Relaxed structures from a DFT study of As on B's site next to Be on B's site in BAs (F-43m)

They can include metastable forms and reference structures, such as a clean host or a free molecule. Learned potentials proposed many of the starting structures, and made any amorphous part.

A periodic cell (As129B126Be, charge +1), relaxed in DD-r2SCAN (10.7% exact exchange):
256
Lattice="-9.5469 9.5469 9.5469 9.5469 -9.5469 9.5469 9.5469 9.5469 -9.5469" pbc="T T T"
Be 9.584 7.11 -7.11
As 13.121 5.968 -5.967
As 8.304 5.908 -5.908
As 5.934 8.343 -5.933
As 8.352 10.733 -5.949
B 4.769 4.77 -4.77
B 7.156 11.936 -4.769
B 9.533 4.746 -4.746
B 7.139 7.142 -4.746
As 3.577 3.579 -3.578
As 8.353 3.561 -3.561
As 13.116 3.586 -3.586
As 5.949 5.964 -3.56
As 10.735 5.968 -3.582
As 8.353 8.349 -3.578
As 3.57 8.351 -3.57
As 5.966 10.736 -3.576
As 3.584 13.117 -3.586
B 4.777 2.389 -2.388
B 9.542 2.375 -2.374
B 14.304 2.391 -2.391
B 2.388 4.778 -2.388
B 7.158 4.77 -2.382
B 11.927 4.778 -2.387
B 4.762 7.159 -2.375
B 9.546 7.159 -2.385
B 2.381 9.545 -2.383
B 7.162 9.543 -2.385
B 4.775 11.929 -2.385
B 2.392 14.304 -2.392
As 1.35 17.738 -1.341
As 3.596 1.19 -1.19
As 8.354 1.187 -1.186
As 13.113 1.197 -1.196
As 1.191 3.597 -1.192
As 5.969 3.58 -1.189
As 10.735 3.58 -1.193
As 15.48 3.612 -1.202
As 3.574 5.971 -1.186
As 8.352 5.966 -1.193
As 1.19 8.355 -1.19
As 5.965 8.352 -1.192
As 3.58 10.735 -1.193
B 4.784 -0.004 0.005
B 9.544 -0.004 0.004
B 14.301 0.003 -0.002
As 19.071 -0.008 0.009
B 2.425 2.425 -0.011
B 7.162 2.385 0.002
B 11.925 2.39 0.001
B 16.659 2.431 0.015
B -0.003 4.784 0.002
B 4.785 4.787 -0.003
B 9.544 4.774 0
B 14.301 4.791 0.006
B 2.383 7.162 0.004
B 7.162 7.162 -0.001
B -0.001 9.547 0.002
B 4.774 9.544 0
B 9.546 9.545 0
B 2.389 11.926 -0.001
B 7.165 11.926 0.001
B 0.016 14.291 -0.017
As 3.595 -1.197 1.197
As 8.354 -1.194 1.195
As 13.117 -1.196 1.196
As 5.974 1.195 1.198
As 10.736 1.191 1.193
As 15.477 1.206 1.196
As -1.196 3.596 1.195
As 3.609 3.609 1.205
As 8.354 3.58 1.193
As 13.113 3.587 1.194
As 1.192 5.974 1.198
As 5.973 5.974 1.194
As 10.736 5.968 1.192
As -1.192 8.355 1.195
As 3.578 8.355 1.194
As 8.355 8.352 1.192
As 1.191 10.74 1.193
As 5.971 10.733 1.193
As -1.194 13.126 1.198
As 3.594 13.108 1.195
As 1.233 15.461 1.151
As 17.689 -1.338 1.338
As 1.35 1.342 1.356
B 4.779 -2.393 2.394
B 9.546 -2.384 2.385
B 14.305 -2.391 2.391
B 7.162 -0.002 2.39
B 11.928 0 2.388
B 16.637 0.031 2.418
B -0.017 2.427 2.432
B 4.795 2.399 2.395
B 9.544 2.383 2.384
B 14.302 2.401 2.39
B -2.393 4.779 2.392
B 2.387 4.784 2.392
B 7.164 4.777 2.386
B 11.925 4.776 2.386
B -0.002 7.163 2.388
B 4.772 7.161 2.385
B 9.545 7.159 2.385
B -2.384 9.548 2.385
B 2.381 9.546 2.383
B 7.161 9.542 2.384
B -0.001 11.932 2.388
B 4.781 11.921 2.383
B 2.407 14.298 2.374
B 2.453 0.002 2.452
As 8.352 -3.572 3.573
As 13.118 -3.585 3.586
As 1.233 -1.151 3.633
As 5.971 -1.193 3.584
As 10.737 -1.195 3.58
As 3.627 1.217 3.613
As 8.354 1.192 3.581
As 13.119 1.192 3.582
As 1.2 3.609 3.613
As 5.979 3.59 3.585
As 10.738 3.572 3.573
As 15.511 3.58 3.581
As -1.193 5.971 3.581
As 3.582 5.973 3.585
As 8.354 5.966 3.576
As 13.128 5.963 3.574
As 10.739 8.349 3.574
As -3.574 8.353 3.574
As 1.189 8.355 3.579
As 5.964 8.353 3.576
As -1.195 10.74 3.581
As 3.571 10.741 3.572
As 8.35 10.741 3.573
As 1.189 13.129 3.579
As 5.961 13.13 3.573
B 4.77 -4.771 4.771
B 9.55 -4.757 4.757
B 2.407 -2.374 4.796
B 7.162 -2.386 4.775
B 11.93 -2.386 4.775
B 0.016 0.017 4.803
B 4.792 -0.003 4.795
B 9.546 -0.004 4.772
B 14.302 0.003 4.789
B 2.392 2.393 4.79
B 7.163 2.385 4.776
B 11.929 2.383 4.772
B -4.774 4.773 4.773
B -0.007 4.788 4.79
B 4.773 4.775 4.775
B 9.54 4.758 4.76
B -2.383 7.162 4.77
B 2.378 7.162 4.771
B 7.153 7.155 4.769
B 11.934 7.156 4.764
B -0.003 9.547 4.774
B 4.754 9.541 4.757
B 9.544 9.546 4.763
B -4.762 9.55 4.76
B -2.389 11.929 4.778
B 2.38 11.934 4.77
As 8.344 -5.934 5.934
As 10.747 5.934 5.939
As -5.938 8.343 5.939
As 5.933 10.749 5.935
As 5.961 -3.573 5.965
As 10.737 -3.576 5.967
As 3.594 -1.194 5.987
As 8.353 -1.193 5.968
As 1.193 1.209 5.99
As 5.977 1.194 5.978
As 10.738 1.185 5.962
As -1.193 3.58 5.973
As 3.584 3.586 5.977
As 8.354 3.574 5.968
As -3.568 5.962 5.958
As 1.191 5.974 5.975
As 5.964 5.967 5.968
As -1.193 8.354 5.967
As 3.566 8.354 5.96
As 8.351 8.352 5.951
As -3.578 10.737 5.968
As 1.188 10.741 5.967
B 9.558 -7.113 7.113
B 9.53 7.115 7.121
B -4.752 7.152 7.148
B 4.755 7.158 7.147
B 7.112 9.532 7.116
B -7.122 9.559 7.122
B 7.155 -4.761 7.157
B 4.781 -2.382 7.174
B 9.546 -2.384 7.161
B 2.389 0.002 7.168
B 7.165 -0.001 7.168
B 0.002 2.396 7.174
B 4.775 2.385 7.165
B 9.548 2.373 7.151
B -2.384 4.771 7.162
B 2.382 4.776 7.164
B 7.156 4.77 7.159
B -0.003 7.163 7.165
B -2.385 9.545 7.162
B 2.379 9.547 7.158
As 8.199 -8.193 8.193
As 10.74 3.558 8.339
As -5.92 5.934 8.33
As 5.931 8.351 8.341
As 3.571 -3.571 8.354
As 8.35 -3.573 8.354
As 1.191 -1.192 8.355
As 5.971 -1.192 8.362
As -1.192 1.191 8.356
As 3.58 1.194 8.359
As 8.355 1.192 8.357
As -3.57 3.569 8.353
As 1.191 3.585 8.362
As 5.966 3.576 8.358
As 8.352 5.949 8.361
As -1.193 5.966 8.356
As 3.572 5.966 8.355
As -3.573 8.349 8.352
As 1.189 8.354 8.356
B 2.381 -2.383 9.549
B 2.381 2.384 9.549
B 4.755 4.758 9.545
B -7.094 7.096 9.545
B 7.09 7.129 9.516
B -2.385 7.158 9.549
B 2.381 7.16 9.547
B 7.161 -2.383 9.553
B 4.774 0 9.551
B 7.162 2.386 9.551
B -4.754 4.753 9.551
B -0.001 4.776 9.552
As 5.964 -3.575 10.741
As 3.578 -1.193 10.74
As 1.19 1.19 10.74
As 5.965 1.192 10.742
As -1.194 3.579 10.74
As 3.57 3.57 10.743
As -3.576 5.963 10.741
As 1.19 5.967 10.742
As 5.934 5.934 10.751
B 4.772 -2.384 11.934
B 2.383 -0.003 11.932
B -0.001 2.386 11.932
B 4.762 2.376 11.936
B -2.385 4.773 11.933
B 2.383 4.772 11.933
B 7.139 4.746 11.953
As 3.574 1.186 13.123
As 1.191 3.581 13.123
As 5.949 3.56 13.13
B -2.392 2.39 14.309
B 2.388 2.389 14.316
As 1.191 1.192 15.498

A periodic cell (As129B126Be, net moment 1 μB), relaxed in DD-r2SCAN (10.7% exact exchange):
256
Lattice="-9.5469 9.5469 9.5469 9.5469 -9.5469 9.5469 9.5469 9.5469 -9.5469" pbc="T T T"
B 9.527 7.163 -7.141
As 8.344 5.967 -5.958
As 5.968 8.352 -5.966
B 4.775 4.776 -4.776
B 9.547 4.777 -4.772
B 7.156 7.161 -4.769
B 4.773 9.544 -4.773
B 7.163 11.923 -4.776
As 8.358 3.586 -3.58
As 13.135 3.586 -3.579
As 5.967 5.968 -3.58
As 10.742 5.969 -3.58
As 3.582 8.351 -3.578
As 8.352 8.352 -3.582
As 5.967 10.734 -3.581
B 4.778 2.394 -2.392
B 9.574 2.415 -2.387
B 14.324 2.389 -2.386
B 2.388 4.775 -2.388
B 7.162 4.776 -2.388
B 11.943 4.783 -2.387
B 4.776 7.159 -2.39
B 9.544 7.161 -2.391
B 7.159 9.544 -2.387
B 4.769 11.919 -2.383
As 3.585 1.2 -1.198
As 8.392 1.248 -1.173
As 13.132 1.195 -1.193
As 5.97 3.586 -1.193
As 10.755 3.596 -1.193
As 3.586 5.968 -1.2
As 8.353 5.968 -1.195
As 1.192 8.35 -1.193
As 5.964 8.351 -1.196
As 10.735 8.353 -1.201
As 3.576 10.73 -1.189
As 8.354 10.734 -1.194
As 5.969 13.096 -1.176
As 3.389 15.312 -1.003
B 4.775 0.041 0.039
B 9.563 0.008 0.007
B 2.388 2.387 -0.002
B 7.169 2.41 0.013
B 11.939 2.391 0
B 16.71 2.376 -0.01
B 0.004 4.772 -0.004
B 4.775 4.775 -0.002
B 9.55 4.778 -0.001
B 2.398 7.156 -0.012
B 7.154 7.159 -0.006
B 11.924 7.164 -0.013
B 4.773 9.541 0.003
B 9.543 9.544 -0.005
B 2.38 11.919 0.006
B 7.16 11.916 0.014
B 2.339 16.707 0.048
B 4.781 14.263 0.053
As 3.583 -1.196 1.198
As 8.39 -1.188 1.227
As 13.135 -1.194 1.198
As 17.898 -1.195 1.193
As 1.196 1.19 1.19
As 5.976 1.226 1.223
As 10.75 1.199 1.2
As 15.515 1.185 1.184
As 3.583 3.582 1.193
As 8.358 3.594 1.203
As 13.131 3.581 1.191
As 1.212 5.968 1.175
As 5.966 5.968 1.193
As 10.739 5.97 1.188
As 3.579 8.35 1.194
As -1.196 8.35 1.197
As 8.342 8.352 1.182
As 1.187 10.73 1.199
As 5.965 10.728 1.202
As 3.575 13.089 1.231
As 1.159 15.508 1.228
B 4.775 -2.389 2.392
B 9.568 -2.39 2.407
B 14.324 -2.386 2.389
B 2.388 -0.001 2.387
B 7.165 0.003 2.397
B 11.938 -0.003 2.39
B 16.707 -0.002 2.385
B 0.004 2.383 2.383
B 4.773 2.403 2.404
B 9.548 2.389 2.389
B 14.319 2.37 2.372
B 2.39 4.772 2.383
B 7.158 4.779 2.391
B 11.932 4.773 2.384
B 0.027 7.146 2.359
B 4.772 7.159 2.387
B 9.526 7.157 2.365
B 2.385 9.54 2.392
B 7.157 9.54 2.389
B -0.004 11.931 2.39
B 4.776 11.909 2.411
B 2.383 14.316 2.399
As -1.139 5.926 3.525
As 10.706 8.359 3.543
As 3.58 -3.582 3.584
As 8.354 -3.578 3.584
As 13.129 -3.578 3.58
As 1.193 -1.195 3.582
As 5.97 -1.194 3.584
As 10.751 -1.195 3.591
As -1.189 1.188 3.576
As 3.587 1.189 3.582
As 8.357 1.196 3.586
As 13.128 1.188 3.579
As 1.211 3.565 3.578
As 5.966 3.59 3.589
As 10.74 3.579 3.581
As 15.519 3.552 3.552
As 3.579 5.967 3.58
As 8.349 5.969 3.579
As 1.19 8.35 3.582
As 5.965 8.35 3.582
As -1.196 10.736 3.582
As 3.58 10.728 3.593
As 8.347 10.743 3.576
As 1.191 13.123 3.588
As 5.966 13.124 3.585
B 14.29 4.708 4.748
Be -2.346 7.194 4.733
B 11.886 7.152 4.72
B 4.778 -4.771 4.776
B 9.542 -4.768 4.775
B 2.388 -2.386 4.774
B 7.16 -2.388 4.775
B 11.94 -2.388 4.779
B 0.002 -0.002 4.773
B 4.776 -0.003 4.774
B 9.545 -0.007 4.776
B 2.397 2.377 4.771
B 7.157 2.387 4.774
B 11.92 2.369 4.773
B 0.023 4.755 4.756
B 4.772 4.779 4.777
B 9.542 4.77 4.77
B 2.387 7.16 4.773
B 7.158 7.159 4.773
B 4.774 9.54 4.78
B 9.537 9.549 4.768
B 0.021 9.568 4.788
B -2.382 11.941 4.769
B 2.399 11.942 4.779
As -3.447 5.76 5.833
As 8.344 -5.957 5.967
As 13.126 -5.961 5.963
As 5.967 -3.577 5.968
As 10.74 -3.579 5.968
As 3.583 -1.195 5.967
As 8.351 -1.197 5.968
As 1.202 1.185 5.965
As 5.966 1.192 5.967
As 10.731 1.181 5.968
As 13.11 3.549 5.965
As -1.165 3.552 5.961
As 3.58 3.581 5.965
As 8.348 3.577 5.967
As 1.191 5.969 5.964
As 5.965 5.97 5.967
As 10.731 5.964 5.964
As -1.146 8.398 6.01
As 3.58 8.351 5.969
As 8.349 8.353 5.963
As 5.966 10.739 5.968
As -3.575 10.751 5.961
As 1.212 10.757 5.967
B 9.53 -7.144 7.161
B 7.156 -4.768 7.161
B 4.774 -2.385 7.16
B 9.546 -2.388 7.161
B 2.39 -0.004 7.158
B 7.153 -0.007 7.16
B 11.93 -0.006 7.161
B 0.014 2.37 7.161
B 4.772 2.389 7.157
B 9.522 2.362 7.157
B -2.361 4.708 7.19
B 11.881 4.716 7.152
B 2.386 4.777 7.156
B 7.157 4.776 7.155
As -4.79 7.156 7.176
B 0.025 7.178 7.178
B 4.773 7.162 7.159
B 9.541 7.158 7.158
B 7.16 9.544 7.157
B -2.313 9.624 7.17
B 2.393 9.551 7.163
As 3.579 1.195 8.349
As 1.195 3.581 8.349
As 5.965 3.586 8.346
As -1.182 5.967 8.35
As 3.581 5.971 8.35
As 10.735 8.351 8.35
As 8.351 10.736 8.347
As 5.968 -5.966 8.353
As 10.741 -5.965 8.35
As 3.583 -3.576 8.353
As 8.353 -3.58 8.354
As 5.964 -1.196 8.353
As 8.34 1.181 8.353
As 10.702 3.542 8.359
As 8.349 5.965 8.353
As 1.213 8.355 8.369
As 5.966 8.352 8.351
As -3.375 8.54 8.528
B 4.777 -4.77 9.547
B 7.16 -2.386 9.547
B 4.77 0.004 9.541
B 9.541 -0.007 9.548
B 2.387 2.391 9.541
B 7.154 2.395 9.534
B 0.003 4.773 9.548
B 4.774 4.783 9.537
B 7.159 7.161 9.546
B 4.776 9.543 9.544
B 9.534 4.769 9.551
B -2.334 7.152 9.594
B 2.399 7.164 9.556
As 8.355 -5.982 10.723
As 5.969 -3.578 10.742
As 3.564 -1.192 10.72
As 1.187 1.199 10.73
As 5.966 1.21 10.721
As -1.194 3.579 10.74
As 3.579 3.596 10.725
As 8.346 3.576 10.742
As -3.577 5.964 10.75
As 1.199 5.97 10.741
As 5.967 5.969 10.738
B 7.177 -4.792 11.911
B 4.755 -2.368 11.909
B 2.379 0.008 11.918
B 7.145 0.021 11.912
B -0.002 2.389 11.932
B 4.774 2.415 11.906
B -2.384 4.77 11.939
B 2.387 4.778 11.93
B 7.158 4.777 11.933
As 3.584 -3.58 13.115
As 5.923 -1.149 13.079
As 3.56 1.248 13.089
As 1.184 3.594 13.123
As 5.966 3.586 13.123
B 4.764 0.077 14.246
B -2.388 2.387 14.323
B 2.373 2.41 14.311
As 3.405 -1.007 15.308
As 1.163 1.226 15.505
B 2.347 0.041 16.705
B 0 -0.001 19.092

A periodic cell (As129B126Be, charge -1), relaxed in DD-r2SCAN (10.7% exact exchange):
256
Lattice="-9.5469 9.5469 9.5469 9.5469 -9.5469 9.5469 9.5469 9.5469 -9.5469" pbc="T T T"
Be 9.578 7.129 -7.129
As 13.122 5.969 -5.969
As 8.318 5.917 -5.917
As 5.945 8.352 -5.945
B 4.768 4.769 -4.769
B 7.143 7.144 -4.754
B 9.531 4.748 -4.748
As 3.574 3.575 -3.575
As 8.355 3.563 -3.563
As 13.115 3.586 -3.586
As 5.952 5.966 -3.565
As 10.737 5.97 -3.584
As 3.572 8.352 -3.572
As 8.356 8.352 -3.585
As 5.968 10.736 -3.579
As 3.585 13.117 -3.586
B 4.769 2.382 -2.382
B 9.542 2.375 -2.375
B 14.305 2.394 -2.394
B 2.381 4.769 -2.381
B 7.157 4.769 -2.383
B 11.925 4.781 -2.388
B 4.762 7.156 -2.377
B 9.546 7.161 -2.388
B 2.383 9.544 -2.384
B 7.164 9.543 -2.388
B 4.779 11.927 -2.387
B 2.396 14.305 -2.394
As 17.638 1.426 -1.426
As 1.4 17.662 -1.382
As 3.575 1.186 -1.186
As 8.354 1.187 -1.187
As 13.117 1.198 -1.198
As 1.188 3.572 -1.188
As 5.967 3.579 -1.19
As 10.736 3.581 -1.194
As 3.574 5.967 -1.187
As 8.353 5.967 -1.195
As 1.192 8.353 -1.191
As 5.967 8.351 -1.194
As 3.581 10.735 -1.194
B 4.775 -0.007 0.007
B 9.545 -0.002 0.002
B 14.309 0.005 -0.005
B 2.427 2.424 0.014
B 7.16 2.384 0.001
B 11.927 2.39 -0.001
B 16.639 2.448 0.003
B -0.004 4.773 0.003
B 4.791 4.791 0.002
B 9.544 4.774 -0.001
B 2.382 7.159 0.003
B 7.166 7.165 -0.001
B 0.001 9.547 0
B 4.775 9.543 -0.001
B 2.39 11.928 -0.004
B 0.019 14.299 -0.019
As 3.586 -1.202 1.202
As 8.354 -1.192 1.192
As 13.123 -1.193 1.193
As 5.97 1.193 1.197
As 10.737 1.19 1.19
As 15.486 1.214 1.195
As -1.2 3.582 1.199
As 3.611 3.609 1.202
As 8.353 3.579 1.192
As 13.113 3.591 1.191
As 1.191 5.967 1.196
As 5.977 5.976 1.192
As 10.735 5.97 1.193
As -1.19 8.355 1.193
As 3.577 8.353 1.192
As 8.357 8.354 1.192
As 1.189 10.74 1.189
As 5.973 10.732 1.193
As -1.191 13.132 1.195
As 3.597 13.108 1.192
As 1.24 15.469 1.15
As 17.709 -1.309 1.309
As 1.401 1.383 1.432
B 4.782 -2.391 2.391
B 9.547 -2.381 2.381
B 14.312 -2.388 2.388
B 7.162 -0.001 2.388
B 11.931 0 2.385
B 16.647 0.028 2.404
B -0.002 2.436 2.445
B 4.796 2.4 2.397
B 9.546 2.379 2.379
B 14.302 2.4 2.385
B -2.389 4.778 2.388
B 2.389 4.783 2.393
B 7.166 4.778 2.386
B 11.926 4.775 2.384
B -0.002 7.161 2.386
B 4.774 7.161 2.384
B 9.545 7.161 2.386
B -2.381 9.548 2.382
B 2.376 9.547 2.376
B 7.163 9.542 2.385
B -0.001 11.935 2.386
B 4.78 11.921 2.38
B -2.404 14.301 2.403
B 2.407 14.299 2.37
B 2.47 0.013 2.469
As 8.355 -3.569 3.569
As 13.123 -3.583 3.583
As 1.24 -1.15 3.625
As 5.973 -1.193 3.586
As 10.74 -1.195 3.579
As -1.193 1.192 3.586
As 3.64 1.21 3.622
As 8.355 1.191 3.58
As 13.122 1.193 3.58
As 1.196 3.616 3.618
As 5.98 3.589 3.584
As 10.737 3.567 3.567
As -1.192 5.971 3.582
As 3.581 5.973 3.583
As 8.355 5.965 3.576
As 13.128 5.964 3.574
As -3.57 8.355 3.571
As 1.189 8.354 3.577
As 5.962 8.354 3.575
As 10.738 8.351 3.579
As -1.194 10.742 3.58
As 3.563 10.739 3.562
As 8.351 10.739 3.579
As 1.19 13.131 3.577
As 5.963 13.128 3.572
B 9.546 4.748 4.749
B 4.74 9.546 4.741
B 4.77 -4.77 4.77
B 9.547 -4.75 4.75
B 2.407 -2.37 4.795
B 7.163 -2.385 4.774
B 11.932 -2.388 4.776
B 0.019 0.019 4.794
B 4.807 0.002 4.806
B 9.548 -0.005 4.771
B 14.305 0 4.786
B -2.386 2.387 4.775
B 2.396 2.394 4.789
B 7.166 2.386 4.778
B 11.931 2.381 4.769
B -4.772 4.772 4.771
B -0.001 4.798 4.799
B 4.775 4.776 4.775
B -2.381 7.161 4.769
B 2.379 7.163 4.772
B 7.157 7.159 4.769
B 11.936 7.154 4.764
B -4.756 9.545 4.756
B -0.003 9.548 4.773
B 9.543 9.544 4.774
B -2.39 11.93 4.778
B 2.378 11.935 4.766
B 7.153 11.938 4.761
As 8.347 -5.931 5.931
As 10.743 5.929 5.931
As -5.936 8.345 5.938
As 5.923 10.742 5.923
As 5.963 -3.572 5.966
As 10.739 -3.58 5.967
As 3.598 -1.192 5.986
As 8.356 -1.194 5.97
As 1.195 1.209 5.985
As 5.986 1.194 5.985
As 10.739 1.186 5.962
As -1.19 3.582 5.972
As 3.585 3.586 5.977
As 8.357 3.575 5.965
As -3.567 5.962 5.958
As 1.19 5.98 5.98
As 5.966 5.969 5.967
As 8.347 8.348 5.965
As -1.194 8.355 5.968
As 3.566 8.356 5.956
As -3.58 10.737 5.968
As 1.189 10.741 5.966
B 9.534 -7.111 7.111
B 9.545 7.102 7.111
B -4.751 7.15 7.147
B 4.755 7.162 7.147
B -7.12 9.533 7.123
B 7.092 9.544 7.099
B 7.153 -4.761 7.156
B 4.78 -2.38 7.173
B 9.548 -2.388 7.162
B 2.39 0.004 7.166
B 7.171 0 7.173
B 0.004 2.395 7.172
B 4.779 2.387 7.167
B 9.551 2.375 7.151
B -2.381 4.769 7.161
B 2.384 4.777 7.166
B 7.161 4.772 7.16
B -0.001 7.168 7.168
B -2.387 9.546 7.163
B 2.38 9.548 7.157
As 10.742 3.562 8.338
As -5.907 5.925 8.337
As 5.939 8.352 8.332
As 5.923 -5.923 8.352
As 3.563 -3.562 8.354
As 8.351 -3.579 8.355
As 1.189 -1.189 8.354
As 5.973 -1.193 8.362
As -1.188 1.189 8.354
As 3.581 1.194 8.358
As 8.359 1.193 8.358
As -3.561 3.561 8.353
As 1.192 3.585 8.361
As 5.968 3.579 8.358
As -1.192 5.967 8.356
As 3.575 5.967 8.354
As 8.353 5.961 8.355
As -3.577 8.35 8.354
As 1.191 8.357 8.357
As 9.556 -9.493 9.493
B 4.74 -4.741 9.548
B 2.376 -2.376 9.547
B 0.001 0 9.547
B -2.376 2.374 9.547
B 2.383 2.384 9.55
B -4.74 4.741 9.545
B 4.758 4.761 9.547
B -7.077 7.078 9.533
B 7.1 7.143 9.519
B -2.385 7.159 9.548
B 2.384 7.161 9.547
B 7.163 -2.385 9.552
B 4.775 0.001 9.551
B 7.164 2.388 9.551
B 0.001 4.776 9.552
As 5.962 -3.575 10.74
As 3.577 -1.192 10.741
As 1.192 1.191 10.741
As 5.967 1.194 10.742
As -1.191 3.577 10.741
As 3.572 3.572 10.742
As 5.945 5.945 10.742
As -3.574 5.961 10.74
As 1.193 5.968 10.742
B 4.774 -2.384 11.933
B 2.382 -0.003 11.935
B 0.001 2.385 11.934
B 4.762 2.377 11.938
B -2.384 4.773 11.931
B 2.385 4.771 11.935
As 5.966 -5.968 13.125
As 3.574 1.187 13.127
As 1.192 3.58 13.127
As 5.952 3.565 13.128
B 2.381 2.381 14.325
As 1.188 1.188 15.522
